{"compound": "orthorhombic Ba2SrNb3O9", "space_group": "Cmmm", "method": "vdW-DF-C09", "formation energy from the elements [eV/atom]": -3.2}
{"compound": "hexagonal UPdIn", "space_group": "P-62m", "method": "BEEF-vdW", "remark": "doubtful: it includes the strain energy of another functional's geometry", "formation energy from the elements [eV/atom]": -0.2}
{"compound": "hexagonal PdCuIn2", "space_group": "P-6m2", "method": "RPA@r²SCAN", "formation energy from the elements [eV/atom]": -0.1}
{"compound": "PdCuSn6", "space_group": "P-1", "method": "SOGGA", "remark": "doubtful: it includes the strain energy of another functional's geometry", "formation energy from the elements [eV/atom]": -0.1}